DFT results

CdZn$_{2}$O$_{3}$ (Cm, no. 8), +1.5% uniaxial deformation along [100] by DFT (PBE) → calculated band-gap energy 0.2 eV
HAlO$_{2}$, 2D slab, +2.4% in-plane uniaxial strain perpendicular to the shortest lattice vector, other dimensions fixed by r²SCAN+D4 → calculated band-gap energy 5.2 eV